DFT results

At the r²SCAN + Landauer transport level, the asymmetric 35.4° grain boundary (1 -4 1)/(-11 -4 5) (Σ27) in bcc Ta (remark: this method missed its lab check) shows a specific resistance of 0.872 fΩ m², a mean electron reflection probability (incident from the (1 -4 1) grain) of 60.6 %, a mean electron reflection probability (incident from the (-11 -4 5) grain) of 60.1 % and a Landauer conductance per area of 0.6922 ×10¹⁵ S/m².
According to LAK + Landauer transport, the asymmetric 48.9° grain boundary (1 -4 0)/(-10 -2 7) (Σ51) in bcc W (remark: the same calculation in r2SCAN missed its lab check) has a specific resistance of 2.00 fΩ m², a mean electron reflection probability (incident from the (1 -4 0) grain) of 61.3 %, a mean electron reflection probability (incident from the (-10 -2 7) grain) of 58.1 % and a Landauer conductance per area of 0.2989 ×10¹⁵ S/m².
At the PBEsol + Landauer transport level, the CsCl-type NiAl(110)–N–CsCl-type NiAl(110) junction with 3.4 N atoms per nm² (bottom layer named first, in-plane close-packed directions parallel) (remark: the same calculation in r2SCAN missed its lab check on sharp joins of pure metals; an idealized interface) shows a specific resistance of 0.667 fΩ m², a mean electron reflection probability of 40.8 % and a Landauer conductance per area of 0.6109 ×10¹⁵ S/m².
At the LAK + Landauer transport level, the asymmetric 41.0° grain boundary (1 -11 7)/(3 -3 1) (Σ57) in fcc Cu (remark: the same calculation in r2SCAN missed its lab check; a lower structure may exist) shows a specific resistance of 0.199 fΩ m², a mean electron reflection probability (incident from the (1 -11 7) grain) of 19.2 %, a mean electron reflection probability (incident from the (3 -3 1) grain) of 18.1 % and a Landauer conductance per area of 0.9389 ×10¹⁵ S/m².
At the r²SCAN + Landauer transport level, the Σ77 (8-23)[11-2] symmetric tilt grain boundary in fcc Ir (remark: this method missed its lab check) shows a specific resistance of 0.433 fΩ m², a mean electron reflection probability of 46.9 % and a Landauer conductance per area of 1.082 ×10¹⁵ S/m².
According to PBEsol + Landauer transport, the Σ27 (115)[1-10] symmetric tilt grain boundary in L12 Al3Sc (remark: the same calculation in r2SCAN missed its lab check on pure metals' clean boundaries) has a specific resistance of 1.22 fΩ m², a mean electron reflection probability of 41.5 % and a Landauer conductance per area of 0.3393 ×10¹⁵ S/m².
According to PBEsol + Landauer transport, the Σ29 (730)[001] symmetric tilt grain boundary in fcc Rh (remark: the same calculation in r2SCAN missed its lab check) has a specific resistance of 0.464 fΩ m², a mean electron reflection probability of 52.1 % and a Landauer conductance per area of 1.123 ×10¹⁵ S/m².
According to PBEsol + Landauer transport, the Σ67 (776)[1-10] symmetric tilt grain boundary in bcc Mo (remark: the same calculation in r2SCAN missed its lab check) has a specific resistance of 0.745 fΩ m², a mean electron reflection probability of 48.3 % and a Landauer conductance per area of 0.6482 ×10¹⁵ S/m².